Simulation summary

ScInAl2N4 (space group C2/m) by r2SCAN → calculated direct gap Eg,dir 2.492 eV
Sc3GaAlSb5 (space group Imm2) by HSE06 → calculated direct gap Eg,dir 1.281 eV
RbKMg2BiSb (space group Aem2) by evGW0@PBEsol → calculated direct gap Eg,dir 1.136 eV
NaLaTi2O6 (space group P4/mmm), +1.6% uniaxial strain along [110] by PBEsol → calculated direct gap Eg,dir 2.112 eV